Computed values

- propene adsorbed on α-cristobalite SiO2(101) with 4.9 single silanols per nm², coverage 0.61 × 10¹⁴ cm⁻², molecular state: r²SCAN+rVV10 surface distortion energy 0.06 eV, ΔE_def of the adsorbate 0.00 eV, interaction energy (E_int) of the distorted fragments, adsorbate and surface -0.51 eV, nonlocal dispersion component of E_ads -0.18 eV
- underdense amorphous InGaZnO4 of density 5.53 g/cm³, Zn atom (bonded to 4 O; 3.04 Å from the defect) at an O vacancy holding one H (charge -1; as H on metal; the missing O was bonded to 2 In and 1 Ga; nearest metals Ga at 2.0 Å, In at 2.6 Å, In at 2.9 Å, Ga at 2.9 Å and Zn at 3.3 Å): r2SCAN meta-GGA (remark: such values missed their lab check; a learned potential made the glass; metals trap two of the electrons, and in HSE06 such forms are almost never as stable as charge +1) ⁶⁷Zn quadrupole coupling C_Q (eQV_zz/h) 21.3 MHz, quadrupolar asymmetry 0.32
- stepped Ir(100) surface with a single Ru adatom at a close-packed step: transition-state theory on PBEsol with r²SCAN+rVV10's prefactor (remark: the same calculation in r2SCAN+rVV10 missed its lab check on barriers; functionals disagree on its spin; the prefactor is assumed, and may be tenfold off) step-edge exchange rate per path for adatom descent at 25 °C 3.7e-10 s⁻¹, step-edge exchange rate per path for adatom descent at 100 °C 9.4e-06 s⁻¹, step-edge exchange rate per path for adatom descent at 250 °C 0.99 s⁻¹, step-edge exchange rate per path for adatom descent at 400 °C 600 s⁻¹
- hydroxylated α-Al2O3(0001) (15.3 bridging OH/nm²), O atom (in a molecule with no bond to the surface; bonded to H and C; accepting an H bond from O, donating an H bond to O) of intact adsorbed hexafluoroacetylacetone (enol), surface coverage 0.73 nm⁻²: r²SCAN on r²SCAN+rVV10 geometries (remark: at best metastable, as a reacted form is lower) Bader charge on O in the ground state -1.20 e
- bare ruthenium(0001), reaction Ru(C6H6)(chd) → Ru(chd)* + C6H6* (Ru(C6H6)(chd) = (benzene)(1,3-cyclohexadiene)ruthenium) at a full inhibitor layer of butanethiol (bound by BuSH → C4H9S* + ½ H2; 5.7 per nm²), less one molecule per cell,, simulation cell cross-section 1.57 nm²: optB88-vdW//r²SCAN+rVV10 (remark: not checked against measurements; a structure isn't fully relaxed; from a constrained structure, not a true saddle; the true top may be higher) TS energy relative to separated reactants 1.18 eV, activation barrier from the adsorbed state 2.02 eV, shift of the transition-state energy by the inhibitor, inhibited less uninhibited surface, each at its best site 3.56 eV
- H2 adsorbed on Mo(110) precovered with 5.3 Cl per nm², 1.12 nm² cell: r²SCAN+rVV10//rev-vdW-DF2 (remark: the same calculation in rev-vdW-DF2 missed its lab check on clean surfaces; it may split as it lands) change in adsorption energy relative to the clean surface (positive = weaker binding) 0.26 eV
- Si(100)-2×1 saturated with one NH2 and one H per dimer (NH2 groups aligned on one side of the row), band of the Hf-N stretch of NH bonded to Hf and Si (mixed with the skeletal bend at Si bonded to N and three Si; one mode per cell) at the reacting site after the step N-H* + HfCl4 → N-HfCl3* + HCl, supercell cross-section 1.2 nm²: DFT (PBEsol) (remark: not checked against measurements; the product may have lower forms) infrared intensity I⊥ (per cell, field perpendicular to the surface plane) 0.1 km/mol
- In-Ga-Zn oxide (amorphous, 2:3:1 metal atomic ratio), O atom (bonded to 2 In and 1 Ga; 3.06 Å from the defect) at an O vacancy holding one H (charge -1; as H on metal; the missing O was bonded to 2 In and 1 Ga; nearest metals Ga at 1.8 Å, In at 2.2 Å, In at 2.2 Å, Ga at 3.4 Å and In at 3.5 Å): LAK on r²SCAN geometries (remark: such values missed their lab check; a learned potential made the glass; it may ionize in a larger cell; metals trap two of the electrons, and in HSE06 such forms are almost never as stable as charge +1; includes a lasting rearrangement of the glass) ¹⁷O quadrupolar coupling constant C_Q 3.59 MHz
- bare RuAl(110), N atom (bonded to 2 C and Si) of intact adsorbed SiH3(NiPr2), coverage 1.00 per nm²: PBEsol ΔSCF on r²SCAN+rVV10 geometries (remark: not checked against measurements; at best metastable, as a reacted form is lower) N 1s core-level shift (CLS) referenced to N coordinated by 2 C and Si in gas-phase SiH3(NiPr2), aligned to the vacuum level by adding the adsorbate-free surface's work function -0.48 eV
- HCl on chlorine-terminated monoclinic HfO2(-111) with terminal and bridging Cl densities of 2.3 and 6.9 per nm², coverage 0.76 × 10¹⁴ cm⁻², molecular state: r²SCAN+rVV10 surface distortion energy 0.02 eV, ΔE_def of the adsorbate 0.01 eV, interaction energy (E_int) of the distorted fragments, adsorbate and surface -0.31 eV, nonlocal dispersion component of E_ads -0.12 eV, ΔZPE of adsorption 0.04 eV, highest harmonic ν̃ of the adsorbate 2701 cm⁻¹
- gas-phase reaction VOCl3 → VCl3 + O: PBE0-D3(BJ) (remark: not checked against measurements) ΔH_diss(298 K) of the bond 504.4 kJ/mol, reaction entropy change at 298 K, 1 bar 161 J/(mol K)
- the Σ55 (9-52)[11-2] symmetric tilt grain boundary in bcc W: r2SCAN meta-GGA (remark: this method missed its lab check) EGB 2.901 J/m^2, excess volume divided by interface area, δV 0.34 Å
- Zr adatom on a free-standing 1H-WS2 monolayer with a V_S2 column vacancy (top and bottom S of the same column missing), adsorption geometry, 79-atom sheet under periodic boundary conditions: HSE06+rVV10 on r²SCAN+rVV10 geometries HOMO level, with the atom-side vacuum level as zero -5.51 eV, LUMO level, with the atom-side vacuum level as zero -3.69 eV
- gaseous IrCp(OH2), name: aqua(cyclopentadienyl)iridium: binary-encounter-Bethe (BEB) theory on Hartree-Fock orbitals with an ωB97M-V threshold (remark: not checked against measurements; Hartree-Fock's electronic state may differ from DFT's; a ground state's spin is unsure) total electron impact ionisation cross-section at 50 eV 20.7 Å², total electron impact ionisation cross-section at 70 eV 21.5 Å², total electron impact ionisation cross-section at 100 eV 20.7 Å², total electron impact ionisation cross-section at 200 eV 16.4 Å², total electron impact ionisation cross-section at 500 eV 9.66 Å², total electron impact ionisation cross-section at 1000 eV 5.86 Å²